Formula, System, Functional, Remark, ¹¹⁵In NMR quadrupolar coupling parameter C_Q [MHz]
InGaZnO4 (amorphous), "In atom (bonded to 6 O; 2.80 Å from the defect) at interstitial H (charge -1; as a hydroxyl; nearest metals Zn at 2.4 Å, Ga at 2.7 Å, In at 2.8 Å, In at 2.9 Å and Zn at 3.3 Å)", HSE06 on r2SCAN geometries, "such values missed their lab check, which had only other elements; a learned potential made the glass; metals trap two of the electrons, and in HSE06 such forms are almost never as stable as charge +1; includes a lasting rearrangement of the glass", 160